First-principles data

Crystal & Symmetry & System & Method & Result & measured \\
\hline
ecandrewsite (ZnTiO$_3$) & - & +3% biaxial strain parallel to (0001), zero out-of-plane strain & hybrid DFT (HSE06) & theoretical electronic band gap 4.73 eV & unstrained ZnTiO3 (R-3): band gap 3.06 eV \\
CaH$_2$ & Fm$\bar{3}$m & (001)-plane biaxial strain: +0.5% & DFT (LDA) & E$_{strained}$ − E$_{unstrained}$ 0.136 meV atom⁻¹; average in-plane stress (tensile positive) 0.566 GPa & - \\